First-principles data

Task: estimate the optB88-vdW//rev-vdW-DF2 result for CH3NCH2(ads) on Mo(321) (remark: the same calculation in rev-vdW-DF2 missed its lab check on binding energies).
Answer: ΔG_ads (harmonic approximation, 200 °C, 10 Pa) -1.28 eV, ΔG_ads (harmonic approximation, 300 °C, 10 Pa) -1.01 eV and ΔG_ads (harmonic approximation, 400 °C, 10 Pa) -0.75 eV